DFT-PBEsol predicts that cubic F6 Ge1 Li1 Tl1 (space group F-43m, no. 216) has a total (electronic + ionic) dielectric constant of 16. DFT-PBEsol gives trigonal Bi1 Ge1 La1 N2 O2 (space group P3m1, no. 156) a total (electronic + ionic) dielectric constant of 22. DFT-PBEsol gives Ba2TiSnO6 (space group Fm-3m) a total (electronic + ionic) dielectric constant of 31. Experiment gives La2Hf2O7 (amorphous) a static permittivity of 18 (approximate, MBD film on Si). DFT-PBEsol gives monoclinic La₂Hf₂O₇ (LHO) (space group P2₁, no. 4) a total (electronic + ionic) dielectric constant of 30. DFT-PBEsol predicts that tetragonal Hf2 O8 Ti1 Zr1 (space group P-42m, no. 111) (+1% (001) biaxial strain, out-of-plane dimension fixed) has a total (electronic + ionic) dielectric constant of 32. DFT (LDA) gives cubic Cs1 H3 Sr1 (space group Pm-3m, no. 221) (+2% [001] uniaxial strain) a total (electronic + ionic) dielectric constant of 22. DFT-PBEsol gives trirutile-type lithium hexafluorotitanate (at a pressure of 9 GPa) a total (electronic + ionic) dielectric constant of 7. DFT-r2SCAN gives alpha-YDS a total (electronic + ionic) dielectric constant of 13.